Simulation summary

With GFN1-xTB (tight binding), we obtain for GeSi2N4 (#6) (biaxially strained by -1.2% in the (100) plane) a volume of 11.6 Å³ per atom. With MACE-MPA-0 (machine-learned potential), we obtain for Co3Pt2Ni3 (#99) a volume of 12.3 Å³ per atom. With TPSS, we obtain for Li2TaNbO6 (#148) (biaxially strained by +0.8% in the (0001) plane) a mean electron mass of 0.61 electron masses. Calculations on Ba2CuTe3 (#174) with DFT (PBEsol) yield an energy of formation of -0.73 eV per atom. Calculations on LaFe3B (Imma) with DFT (PBE) yield a volume of 15.1 Å³ per atom. With revPBE, we obtain for CsCaI3 (cesium calcium iodide) (#62) (lattice fixed to that of RbCaI3) a theoretical band gap of 3.64 eV. Calculations on hexagonal cadmium selenide (uniaxial strain ∥ [0001]: +1%, transverse dimensions constant) with Stillinger-Weber (force field) yield a lowest optical phonon at the zone centre (negative if imaginary) of 73.40 cm⁻¹. Calculations on Pt3Au (#65) with EAM (force field) yield a volume of 15.5 Å³ per atom. Calculations on MgMn6Sn6 (#191) (biaxially strained by +2% in the (0001) plane) with r2SCAN meta-GGA yield a net moment of 1.32 μB per atom. With rev-vdW-DF2, we obtain for defect chalcopyrite cadmium thiogallate (#82) (+1.5% uniaxial strain parallel to [100]) a theoretical smallest direct gap of 2.065 eV. Experiment gives unstrained CdGa2S4 (I-4) a smallest direct gap of 3.44 eV (optical absorption). Calculations on LaHg2 (#191) with r2SCAN meta-GGA yield a lowest optical phonon at the zone centre (negative if imaginary) of 44.20 cm⁻¹. With PET-MAD-S 1.6 (machine-learned potential), we obtain for Hf4CN3 (#65) (+3% uniaxial strain parallel to [100]) an energy relative to the unstrained cell of 10.41 meV/atom and a uniaxial stress, positive in tension of 9.460 GPa.